First-principles data

the calcium iridium zinc silicide CaIr2ZnSi in P4/nmm was studied in r2SCAN, where its permittivity at 633 nm (ε1) equals -0.24 and its permittivity at 633 nm (ε2) equals 23.
the lanthanum aluminum germanide La2Al3Ge4 in Cmce was studied in r2SCAN, where its permittivity at 633 nm (ε1) equals 1.0 and its permittivity at 633 nm (ε2) equals 34.
intermetallic Sc4Pd3Ag in P4/mmm was studied in r2SCAN, where its permittivity at 633 nm (ε1) equals -4.6 and its permittivity at 633 nm (ε2) equals 5.5.
Within r2SCAN, Sc4SiAsTe2 in P2/m is found to have a permittivity at 633 nm (ε1) of 5.8 and a permittivity at 633 nm (ε2) of 13.
Ba3SbO in Pm-3m was studied in r²SCAN+rVV10, where its permittivity at 633 nm (ε1) equals 3.7 and its permittivity at 633 nm (ε2) equals 1.3.
intermetallic WRuRhPt in Pmmm was studied in r2SCAN, where its permittivity at 633 nm (ε1) equals -0.38 and its permittivity at 633 nm (ε2) equals 48.
Within r2SCAN, intermetallic YNi4Sn6 in I-42m is found to have a permittivity at 633 nm (ε1) of 3.1 and a permittivity at 633 nm (ε2) of 24.
intermetallic BaPdCu in P-6m2 was studied in r2SCAN, where its permittivity at 633 nm (ε1) equals 4.5 and its permittivity at 633 nm (ε2) equals 12.
Within r2SCAN, La2Ag3Ga in Pmm2 is found to have a permittivity at 633 nm (ε1) of -7.7 and a permittivity at 633 nm (ε2) of 15.
intermetallic YZr3Al8 in P3m1 was studied in r2SCAN, where its permittivity at 633 nm (ε1) equals 5.0 and its permittivity at 633 nm (ε2) equals 26.
Within r2SCAN, intermetallic La2Ir3CuGa4 in P-4m2 is found to have a permittivity at 633 nm (ε1) of -0.16 and a permittivity at 633 nm (ε2) of 17.
the zirconium niobium nickel phosphide ZrNbNiP in P2_1/m was studied in r2SCAN, where its permittivity at 633 nm (ε1) equals 6.4 and its permittivity at 633 nm (ε2) equals 19.
Within r2SCAN, the bismuth scandium selenide BiSc5Se4 in Immm is found to have a permittivity at 633 nm (ε1) of 1.1 and a permittivity at 633 nm (ε2) of 4.9.
intermetallic Y6Pd5Ga in Cmmm was studied in r2SCAN, where its permittivity at 633 nm (ε1) equals -4.2 and its permittivity at 633 nm (ε2) equals 7.8.
Within r2SCAN, Zr5MoZn4 in P4/mmm is found to have a permittivity at 633 nm (ε1) of 5.3 and a permittivity at 633 nm (ε2) of 21.
the thorium iridium bromide Th2IrBr2 in R-3m was studied in r²SCAN+rVV10, where its permittivity at 633 nm (ε1) equals 5.9 and its permittivity at 633 nm (ε2) equals 3.3.